Calculated properties

Be$_{3}$MgH$_{4}$F$_{4}$ (space group C2, monoclinic); PBEsol; volume 12 Å3/atom
In$_{2}$Ga$_{2}$P$_{3}$Bi (space group Cmm2, orthorhombic); PET-OMAD-S (machine-learned potential); volume 25 Å3/atom
ordered Hf$_{0.5}$Zr$_{0.5}$O$_{2}$ (space group I-4m2, tetragonal); DD-r²SCANH; computed min. direct gap 6.946 eV
ordered ReS₀.₅Te₁.₅ (space group No. 164); rVV10; lowest q = 0 optical phonon frequency ν$_{opt}$ (minus sign if imaginary) 12.03 1/cm
BeZnS2 (space group P-4m2), +3% biaxial strain in the (001) plane; r²SCAN; a 3.718 angstrom; c-axis length 5.033 angstrom; density 3.306 g/cm3; average nearest-neighbour interatomic distance 2.209 angstrom; minimum distance from Zn to its nearest neighbors 2.324 angstrom; distance from Zn to its farthest first-shell neighbor 2.324 angstrom
Ir$_{4}$TiSc$_{3}$ (space group P4/mmm, tetragonal); SCAN; computed energy band gap 0.0 eV
GaTiSi (space group Cmcm, orthorhombic), at 3 gigapascals; LDA; computed energy band gap 0.0 eV
Zn$_{3}$S$_{2}$Se (space group P6$_{3}$mc, hexagonal); PBEsol; lowest q = 0 optical phonon frequency ν$_{opt}$ (minus sign if imaginary) 35.44 1/cm; isotropic average of the lattice thermal conductivity tensor at 300 K 17.58 W/m·K; lattice thermal conductivity perpendicular to the c axis at 300 K 19.03 W/m·K; c-axis lattice thermal conductivity at 300 K 14.69 W/m·K; κ$_{l}$,avg (300 K, no isotope scattering) 18.50 W/m·K